{"compound": "CaPtSi", "space_group": "P-6m2", "method": "GGA-PBEsol", "formation energy [eV per atom]": -0.92}
{"compound": "As2CaMg2", "space_group": "P-3m1", "method": "r²SCAN", "formation energy [eV per atom]": -1.14}
{"compound": "Al2Mg", "space_group": "I4/mmm", "method": "GGA-PBEsol", "formation energy [eV per atom]": 0.02}
{"compound": "Cs2PoS2", "space_group": "Immm", "method": "r²SCAN", "formation energy [eV per atom]": -0.99}
{"compound": "Ba3Ta2S8", "space_group": "P2/m", "method": "r2SCAN+rVV10", "formation energy [eV per atom]": -1.83}
{"compound": "Ag2BrGaSe2", "space_group": "I-4m2", "method": "HSE", "formation energy [eV per atom]": -0.53}
{"compound": "BaGa2S6Si", "space_group": "P1", "method": "r2SCAN+rVV10", "formation energy [eV per atom]": -1.24}
{"compound": "Ir2Sn2Ti2Zn", "space_group": "I-42d", "method": "r²SCAN", "formation energy [eV per atom]": -0.63}
{"compound": "LiSrPd", "space_group": "P4/nmm", "method": "r²SCAN", "formation energy [eV per atom]": -0.42}
{"compound": "AgCr2Li3O8", "space_group": "P-4", "method": "r²SCAN", "formation energy [eV per atom]": -1.85}
{"compound": "CsHO4W", "space_group": "P2_1/c", "method": "r²SCAN", "formation energy [eV per atom]": -2.04}
{"compound": "Li2MgPt4Zn", "space_group": "P4/mmm", "method": "r²SCAN", "formation energy [eV per atom]": -0.66}
{"compound": "Br17Li10Sc3Te", "space_group": "P1", "method": "r²SCAN", "formation energy [eV per atom]": -1.77}
{"compound": "Cs2FO3Ta", "space_group": "I4mm", "method": "r2SCAN+rVV10", "formation energy [eV per atom]": -2.90}
{"compound": "AgBr2Li", "space_group": "Pmc2_1", "method": "r2SCAN+rVV10", "formation energy [eV per atom]": -1.04}
{"compound": "Cs2O4W", "space_group": "Pnma", "method": "r2SCAN+rVV10", "formation energy [eV per atom]": -2.40}